First-principles data

| crystal | space group | case | method | remark | result | observed |
|---|---|---|---|---|---|---|
| hexagonal Sc₃RhIn₃Sn₂ | P-62m, #189 | - | HISS | - | density of states N(E) averaged over approximately EF ± 0.2 eV 0.259 states/eV per atom | - |
| monoclinic Zr₃S₂Se₃Te | Cm, #8 | - | HSE06+D3 | - | unit-cell edge length a 14.51 Å; unit-cell parameter b 3.769 Å; c lattice constant 9.041 Å; ρ 4.936 g/cm^3; average nearest-neighbor distance 2.623 Å; interaxial angle β in the conventional cell 107.1 deg | - |
| tetragonal Ge₄SiC | I-4m2, #119 | - | r²SCAN | - | density of states N(E) averaged over approximately EF ± 0.4 eV 0.066 states/eV per atom | - |
| orthorhombic CsBiNb₂O₇ | Pmc2₁, #26 | F substituting for O (site 4 of 4), site fraction 1/28 | LC-ωPBE | doubtful: the run may have ended in a false, metastable or unconverged electronic or spin state | calculated widest DOS gap near the Fermi level EF 6.159 eV; calculated HOMO-LUMO gap 0.000 eV; total spin magnetic moment of the cell 0.000 Bohr magnetons; maximum atom-resolved spin moment 0.000 Bohr magnetons | - |
| triclinic Fe₄Pt₃Pd | P-1, #2 | - | r²SCAN | - | net magnetization 1.8 μB per atom | - |
| monoclinic CuAlTe₂ | Pm, #6 | - | HISS | - | calculated band-gap energy 1.7 eV | CuAlTe2 (I-42d): band gap = 2.06 eV |
| tetragonal Ca₂GaBi₄ | I4/mmm, #139 | - | MS0 | doubtful | density of states N(E) averaged over approximately EF ± 0.4 eV 0.414 states/eV per atom | - |
| CuSn2GaO4 | C2/m | (100) surface, 5.6 Å film | GGA-PBEsol | - | ionization potential (IP) 4.5 eV | - |
| tetragonal Ca₅PdAg₄ | P4/mmm, #123 | (1 0 1) facet, d_slab = 7.1 Å | optB88-vdW | doubtful: it includes the strain energy of another functional's geometry | surface energy per unit area 0.8 J/m2 | - |
| SrAgZn2In | Imm2 | (100) surface, 6.5 Å film | r2SCAN+SOC | - | density of states N(E) averaged over approximately EF ± 0.2 eV 0.476 states/eV per atom | - |
| tetragonal HfTiAs | I4/mmm, #139 | - | GGA-PBEsol | - | elastic stiffness constant C33 284.0 GPa; elastic stiffness constant C44 67.68 GPa; Poisson's ratio (Voigt–Reuss–Hill average) 0.291; polycrystalline P-wave velocity 5.070 km s⁻¹; speed of sound (shear waves, polycrystal) 2.754 km s⁻¹; θD from the mean sound velocity 356.9 K | - |
| cubic IrPtCuAl | F-43m, #216 | - | GGA-PBEsol | doubtful | density of states N(E) averaged over approximately EF ± 0.4 eV 0.418 states/eV per atom | - |